First-principles data

compound	symmetry	method	remark	mixing enthalpy with respect to F-43m BP and F-43m GaP [meV/atom]
cubic GaB3P4	P-43m, No. 215	PBE	doubtful: it includes the strain energy of another functional's geometry	223.1